{"compound": "BaIn2Se4", "space_group": "Pnma", "method": "DFT-r2SCAN", "density [g/cm³]": 5.96, "cohesive energy [eV/atom]": 3.62}
{"compound": "GaS2", "space_group": "Ima2", "method": "r2SCAN+rVV10", "density [g/cm³]": 3.28, "energy above competing phases [meV/atom]": 28, "cohesive energy [eV/atom]": 3.71}
{"compound": "Ca2YP", "space_group": "Ibam", "method": "DFT-r2SCAN", "density [g/cm³]": 2.48, "energy above competing phases [meV/atom]": 92, "cohesive energy [eV/atom]": 3.76, "states at Fermi level [per eV per atom]": 0.72}
{"compound": "SrSc2IrO6", "space_group": "P-3m1", "method": "DFT-r2SCAN", "density [g/cm³]": 6.52, "energy above competing phases [meV/atom]": 358, "cohesive energy [eV/atom]": 5.92, "states at Fermi level [per eV per atom]": 0.10}
{"compound": "Sb5B24O2N22Br6F", "space_group": "P1", "method": "r2SCAN+rVV10", "density [g/cm³]": 3.29, "energy above competing phases [meV/atom]": 28, "cohesive energy [eV/atom]": 6.08}
{"compound": "K2CuMn2HS4", "space_group": "C2/m", "method": "DFT-r2SCAN", "density [g/cm³]": 3.05, "cohesive energy [eV/atom]": 3.60}
{"compound": "CuBe4O5", "space_group": "P-4m2", "method": "r2SCAN+U", "density [g/cm³]": 3.94, "energy above competing phases [meV/atom]": 22}
{"compound": "Ca4HfAs4", "space_group": "C2/c", "method": "DFT-r2SCAN", "density [g/cm³]": 4.94, "energy above competing phases [meV/atom]": 19, "cohesive energy [eV/atom]": 4.26}